DFT results

HCOOH adsorbed on the hydroxylated α-Al₂O₃ (0001) surface (15.3 bridging OH nm⁻²) (non-dissociative adsorption, θ = 0.73 nm⁻²) was studied in r²SCAN+rVV10, where its surface distortion energy equals 0.16 eV, its E_def(adsorbate) equals 0.24 eV, its interaction energy of the deformed adsorbate and surface equals -1.43 eV, its non-local van der Waals contribution to the adsorption energy equals -0.17 eV, its ΔE_ZPE on adsorption equals 0.01 eV and its maximum adsorbate vibrational wavenumber (harmonic approximation) equals 2996 cm⁻¹.

the SH⁺ + Sc(SH) + 2e⁻ fragmentation channel of gas-phase Sc(SH)₂ under electron impact was studied in ωB97M-V//ωB97X-D3(BJ) (remark: not checked against measurements; a ground state's spin is unsure; spin-contaminated), where its thermochemical threshold Eth(0 K) equals 14.12 eV.

Within HSE06 ΔSCF on r²SCAN geometries, the V_In–Si_Ga complex in ZnGaInO₄ (space group P2/m) (Ga and Zn ordered in rows, charge -2, on the In site with 6 O at 2.15 to 2.21 Å, atom: O with 1 Zn at 1.89 Å and 2 In at 2.05 to 2.06 Å, 2.4 Å from the defect) (remark: such values missed their lab check) is found to have an O 1s XPS chemical shift vs. the equivalent site in the defect-free crystal of -1.56 eV and an O 1s BE shift referenced to the mean over O sites in the pristine host of -1.80 eV.

Within transition-state theory on rev-vdW-DF2//r²SCAN+rVV10 (no better than guessing on published processes), the initial uptake of bis(ethylcyclopentadienyl)ruthenium after the inhibitor 3-hexyne (100 Pa; a full layer wherever it stays) on Ru(0001) (bare) against a-Si₃N₄ terminated by NH₂ at 4.3 per nm² and NH at 4.3 per nm² (gas-phase precursor at a pressure of 10 Pa) (remark: this method missed its lab check on sticking probabilities; first steps on ideal surfaces, not a film's selectivity; one patch of a glass that a learned potential made; the slab has a lower form; this approach missed its lab check on selectivity; uptake on Ru(0001) is rough; uptake on Si3N4 is rough) is found to have a log10 of the uptake selectivity for Ru(0001) over Si₃N₄ (ratio of rates) at 150 °C of 4.5, a log10 of the uptake selectivity for Ru(0001) over Si₃N₄ (ratio of rates) at 250 °C of 3.6 and a log10 of the uptake selectivity for Ru(0001) over Si₃N₄ (ratio of rates) at 350 °C of 3.0.

Within optB88-vdW//rev-vdW-DF2, the overall reaction RhH(PF₃)₄(g) + (1/4)CH₃CH₂OH(g) → Rh(s) + 4PF₃(g) + (1/2)CH₄(g) + (1/4)H₂O(g) (remark: this method missed its lab check, putting depositions too far uphill) is found to have a ZPE-uncorrected reaction energy (electronic energies only) of 1.43 eV, a ΔrG at 200 °C, pi = 1 bar for every gas of -1.35 eV, a ΔrG at 300 °C, pi = 1 bar for every gas of -1.89 eV and a ΔrG at 400 °C, pi = 1 bar for every gas of -2.41 eV.

Within optB88-vdW//rev-vdW-DF2, the reaction Mo(CH2CHCH2)Cp(CO)2(g) + 3 CH3CH(CH3)OH(g) → Mo(s) + 3 CH3C(CH3)O(g) + 8/3 CH3CHCH2(g) + 2 CO(g) (remark: this method missed its lab check, putting depositions too far uphill) is found to have a ZPE-uncorrected reaction energy (electronic energies only) of 2.59 eV, a ΔrG at 200 °C, pi = 1 bar for every gas of -1.02 eV, a ΔrG at 300 °C, pi = 1 bar for every gas of -1.69 eV and a ΔrG at 400 °C, pi = 1 bar for every gas of -2.36 eV.

gaseous CoCp(CO)(NCMe) (NCMe: acetonitrile) was studied in PBE0-D3(BJ) (remark: a ground state's spin is unsure), where its shortest Co-C distance, centre to ligand equals 1.718 Å, its upper end of the range of central Co to ligand C distances equals 2.113 Å, its d_Co-N (central atom-ligand bond) equals 1.818 Å, its IAO atomic charge at the Co centre equals 0.66 e and its atoms-in-molecules (AIM) charge of the central Co atom equals 0.67 e.

Tl on Si's site in diamond cubic Si (space group Fd-3m) (net spin 1 μB at charge 0 and 0 μB at charge -1) was studied in HISS + one-dimensional multiphonon theory with HSE06 coupling (remark: from an extrapolated curve; other routes probably dominate; near or past the s-wave limit, so it only shows fast capture; such values missed their lab check badly, and real capture can be far faster), where its hole trapping cross-section at 300 K, direct multiphonon mechanism, trap charge -1 before capture equals 2.6e-13 cm².

a free-standing (001) film of 3 cation layers cut from monoclinic (P21/c) ZrO2 (bare) was studied in HSE06 on r²SCAN+rVV10 geometries (remark: not checked against measurements; it may have no barrier to the lower form; only metastable; the k-mesh can miss a band edge), where its EEA from the bulk CB edge on the high-vacuum-level side of the film equals 3.17 eV and its electron affinity (EA) based on the bulk conduction band edge, on the side where the vacuum level is lower equals 2.95 eV.

The C_i–C_i defect pair in Ir (space group Fm-3m) (supercell of 108 sites, pair distance 4.11 Å, 1 shared host neighbour, each C with 6 neighbouring Ir) was studied in PBEsol on rescaled r²SCAN geometries (remark: not checked against measurements), where its binding energy (positive for attraction) equals -0.489 eV.

substitutional N on the O site in amorphous In-Ga-O (In:Ga = 1:1) (EF at CBM, vs. ½N₂ and ½O₂, original O-site coordination: 1 Ga (1.83 Å) + 2 In (2.09, 2.10 Å)) was studied in HISS (remark: a learned potential made the glass; not checked against measurements, and a related check on crystals missed; one site in one model), where its energy required to form the defect in charge state -1 equals 4.07 eV.

Within ωB97M-V//r²SCAN+rVV10, the reaction GeH4 → GeH3* + H* on amorphous HfO2 with 6.7 OH per nm² (1.19 nm² cell) (remark: not checked against measurements; one patch of a glass that a learned potential made; the product is barely a minimum) is found to have an energy change of reaction from isolated reactants to adsorbed products of 0.92 eV.

Within r²SCAN, an O atom (bonded to 4 Zn; 2.79 Å from the defect) at an O vacancy holding one H (charge -1; as H on metal; the missing O was bonded to 1 Ga and 3 Zn; nearest metals Zn at 1.4 Å, Zn at 1.9 Å, Zn at 2.0 Å, Ga at 2.3 Å and Zn at 3.3 Å) in gallium zinc oxide (amorphous, 1 Ga per 5 Zn) (remark: such values missed their lab check; a learned potential made the glass; it may ionize in a larger cell; metals trap two of the electrons, and in HSE06 such forms are almost never as stable as charge +1) is found to have a ¹⁷O C_Q of 1.65 MHz and an EFG asymmetry parameter η of 0.18.

A Zn atom (bonded to 4 O; 3.14 Å from the defect) at an O vacancy holding two H (charge 0; as two H on metals; the missing O was bonded to 1 In, 1 Ga and 1 Zn; nearest metals Zn at 1.9 Å, Ga at 1.9 Å, In at 2.3 Å, Zn at 3.4 Å and Zn at 3.5 Å) in amorphous In-Ga-Zn oxide (In:Ga:Zn = 5:1:6) was studied in HSE06 on r²SCAN geometries (remark: such values missed their lab check; a learned potential made the glass), where its C_Q(⁶⁷Zn) equals -17.9 MHz.

Within rev-vdW-DF2, Co(iPr-amd)2 adsorbed on Co/Si-terminated CoSi(100) (iPr-amd: N,N'-diisopropylacetamidinate) (remark: this method missed its lab check on binding energies; close to its periodic image, so may depend on the cell's size) is found to have a Gibbs adsorption energy within the harmonic approximation at 200 °C and 10 Pa of -2.48 eV, a Gibbs adsorption energy within the harmonic approximation at 300 °C and 10 Pa of -2.09 eV and a Gibbs adsorption energy within the harmonic approximation at 400 °C and 10 Pa of -1.71 eV.

Within B3LYP-D4/C-PCM with no outer waters, the dication [WO(OH)(H₂O)₄]²⁺ in water (distorted octahedral, S = 1/2) is found to have a W–O(oxo) bond distance of 1.702 Å, a r(W-OH) of 1.911 Å, a min. W–water bond length of 2.075 Å and a longest W–water bond distance of 2.259 Å.